Calculated properties

According to r2SCAN ΔSCF on r2SCAN+rVV10 geometries, a C atom (in C4H10Al; bonded to 3 H and C; C-C 1.55 Å) of reacted AlEt3 (split into C4H10Al (on Al and N) and C2H5 (on Al)) on pristine AlN(101̄0) (adsorbed at a surface density of 1.08 × 10¹⁴ per cm²) (remark: not checked against measurements; other products may be lower) has a C 1s core-level shift with respect to C bound to 3 H and one C in gas-phase triethylaluminum of -0.38 eV, an initial-state C 1s CLS vs. C bonded to 3 H and C in gas-phase AlEt3 of 0.95 eV and a final-state relaxation contribution to the C 1s core-level binding-energy shift vs. gaseous AlEt3 (C bonded to 3 H and C) of -1.33 eV.

According to DD-PBE0 on HSE06 geometries, Hf_Y–V_Y in C-type Y₂O₃ (charge -1, spin 1/2, on the Y site with 6 O at a mean 2.28 Å and the Y site with 6 O at a mean 2.28 Å, about C1 symmetry, nucleus: Y with 6 O at 2.21 to 2.37 Å, 2.28 Å from the atom with the most spin) (remark: this charge is never the stable one; the isotropic part lacks core polarization) has an isotropic hyperfine constant a of yttrium-89 of 7.63 MHz and a ⁸⁹Y uniaxial hyperfine constant (A∥ − a_iso)/2 of -0.17 MHz.

According to DFT-PBEsol, N diffusion along the coincidence interface of Ir(111) with N-terminated wurtzite AlN(000-1) (surface cell ratio 4:3, misorientation 30°, ε1 = 1% and ε2 = 1% in AlN) (remark: the same calculation in r2SCAN missed its lab check; an idealized interface) has an excess energy of N on a substitutional site over the most favorable N configuration there of 1.53 eV and a relative stability of the N interstitial (energy above the lowest-energy N state there) of 0.00 eV.

According to HSE06 ΔSCF on r2SCAN geometries, a Zn atom (neighbours O at 1.93, 1.99 and 2.00 Å; H at 1.65 Å; nearest metal Zn at 2.84 Å; 1.65 Å from the defect) at an O vacancy holding one H (charge -1; as H on metal; the missing O was bonded to 1 In, 1 Ga and 2 Zn; nearest metals Zn at 1.9 Å, Zn at 2.0 Å, Ga at 2.0 Å, In at 2.2 Å and Zn at 2.8 Å) in amorphous InGaZnO_x (In/Ga/Zn molar ratio 1/3/6) (remark: not checked against measurements; a learned potential made the glass; it may ionize in a larger cell; metals trap two of the electrons, and in HSE06 such forms are almost never as stable as charge +1; without the cell's charged background, about 0.2 eV higher per unit of positive charge) has a Zn 2p core-level shift (CLS) from the mean Zn binding energy in the pristine film of 0.19 eV.

At the DFT-HSE06 level, Li_Ga–Sc_Ga in wurtzite GaN (P6₃mc, No. 186) (charge 0, spin 1, about Cs symmetry, nucleus: Li with 4 N at 1.93 to 2.22 Å, part of the defect, 2.22 Å from the atom with the most spin) shows a local p-channel spin population (PAW-sphere projection) of 0.007 electrons.

At the r2SCAN ΔSCF on HSE06 geometries level, an O atom (bonded to 3 Al at 1.82 to 1.93 Å; 2.8 Å from the defect's centre; 4.6 Å into the amorphous Al2O3 from the interface) at an O vacancy (charge 0; 1.9 Å into the amorphous Al2O3 from the interface) in a stack of amorphous Al2O3 on bixbyite In2O3(001) (remark: atoms' shifts narrowly missed their lab check; one small model of the interface) shows a ΔEB(O 1s) relative to the same atom in the defect-free system of -0.02 eV.

At the rev-vdW-DF2 level, HCN on Al-terminated D0₂₃-ZrAl₃(110) shows a shortest adsorbate-to-substrate C–Al bond distance of 2.10 Å, a shortest adsorbate-to-substrate C–Zr bond distance of 2.37 Å, a shortest adsorbate-to-substrate N–Al bond distance of 1.92 Å, a shortest adsorbate-to-substrate N–Zr bond distance of 2.33 Å, an adsorbate C–H bond length of 1.11 Å and an adsorbate C–N bond length of 1.42 Å.

At the harmonic transition-state theory on RPBE//rev-vdW-DF2 level, BH₃* decomposition to BH₂* and H* on the (111) face of iridium carrying 3.1 acetylacetonate groups per square nanometer (1.61 nm² cell, acac: acetylacetonate) (remark: the layer has a lower arrangement that the search missed; the search may have missed a lower arrangement of the layer; any barrier to entering the layer is left out; no saddle was found on the path; further bonds break past the saddle) shows a log10 γ (reaction probability per gas-phase collision with the surface, no blocking by the layer, 300 °C) of 0.0.